- rearranged form of bare β-Si3N4(0001), after adsorbing 9.3 HF per nm², removal of one surface atom as NH3(g), 1.50 nm² cell: HSE06//r2SCAN+rVV10 (remark: not checked against measurements; a rebuilt layer, which a real surface needn't reach; an upper bound) lowest-energy removal cost among the sites examined, any ligands taken off the surface 0.30 eV
- fluorinated rutile-type GeO2(110) bearing 5.6 terminal and 5.6 bridging F per nm², following O-to-F exchange of 0.9 O/nm² (2 F per O), removal of one surface atom as GeF4(g), 1.07 nm^2 surface supercell: rev-vdW-DF2//r2SCAN+rVV10 (remark: not checked against measurements; a rebuilt layer, which a real surface needn't reach; an upper bound; sensitive to the slab's thickness) lowest-energy removal cost among the sites examined, any ligands taken off the surface 2.90 eV
- initially bare InP(110), after adsorbing 16.3 O per nm², removal of one surface atom as InO(g), 1.47 nm² cell: r2SCAN+rVV10 (remark: not checked against measurements; a rebuilt layer, which a real surface needn't reach; an upper bound) lowest-energy removal cost among the sites examined, any ligands taken off the surface 8.13 eV
- clean Ru(10-10) surface after uptake of 2.2 N atoms/nm², removal of one surface atom as Ru(g), 0.92 nm^2 surface supercell: r2SCAN+rVV10 (remark: not checked against measurements; an upper bound; r2SCAN+rVV10's magnetism here may be an artefact) lowest-energy removal cost among the sites examined, any ligands taken off the surface 8.00 eV
- AlN (0001) face bearing H2O on one in four first-layer Al atoms and OH on all the others, once it has adsorbed 6.0 HCl/nm², removal of one surface atom as AlCl3(g), 1.00 nm^2 surface supercell: rev-vdW-DF2//r2SCAN+rVV10 (remark: not checked against measurements; a rebuilt layer, which a real surface needn't reach; an upper bound; the polar slab has an unscreened field; the starting surface has a lower form) lowest-energy removal cost among the sites examined, any ligands taken off the surface 3.11 eV
- reconstructed C54 TiSi2(001) slab with 15.3 F per nm² adsorbed, removal of one surface atom as TiF4(g), 1.57 nm^2 surface supercell: r2SCAN+rVV10 (remark: not checked against measurements; a rebuilt layer, which a real surface needn't reach; an upper bound) lowest-energy removal cost among the sites examined, any ligands taken off the surface 4.47 eV
- S/Ge(100), coverage 9.4 S nm⁻², adsorbed on the clean p(2×2) buckled-dimer reconstruction, removal of one surface atom as Ge(g), 1.28 nm^2 surface supercell: r2SCAN+rVV10 (remark: not checked against measurements; a rebuilt layer, which a real surface needn't reach; an upper bound) lowest-energy removal cost among the sites examined, any ligands taken off the surface 5.15 eV
- HCl/anatase-TiO2(001) (coverage 7.0 nm⁻², clean starting surface), removal of one surface atom as TiCl4(g), 1.28 nm^2 surface supercell: RPBE//r2SCAN+rVV10 (remark: not checked against measurements; a rebuilt layer, which a real surface needn't reach; an upper bound; the starting surface has a lower form) lowest-energy removal cost among the sites examined, any ligands taken off the surface 0.61 eV
- N/Si(100), coverage 13.5 N nm⁻², adsorbed on the clean p(2×2) buckled-dimer reconstruction, removal of one surface atom as Si(g), 1.18 nm^2 surface supercell: RPBE//r2SCAN+rVV10 (remark: not checked against measurements; a rebuilt layer, which a real surface needn't reach; an upper bound) lowest-energy removal cost among the sites examined, any ligands taken off the surface 4.91 eV
- initially bare 4H-SiC(11-20), after adsorbing 7.5 HCl per nm², removal of one surface atom as SiCl(g), 1.07 nm² cell: rev-vdW-DF2//r2SCAN+rVV10 (remark: not checked against measurements; an upper bound) lowest-energy removal cost among the sites examined, any ligands taken off the surface 8.09 eV
- initially bare RuAl(110), after adsorbing 16.0 Cl per nm², removal of one surface atom as AlCl3(g), 1.00 nm² cell: r2SCAN+rVV10 (remark: not checked against measurements; a rebuilt layer, which a real surface needn't reach; an upper bound; r2SCAN+rVV10's magnetism here may be an artefact) lowest-energy removal cost among the sites examined, any ligands taken off the surface 0.88 eV
- initially bare Nb(110), after adsorbing 19.6 O per nm², removal of one surface atom as NbO2(g), 0.92 nm² cell: RPBE//r2SCAN+rVV10 (remark: not checked against measurements; a rebuilt layer, which a real surface needn't reach; an upper bound) lowest-energy removal cost among the sites examined, any ligands taken off the surface 7.58 eV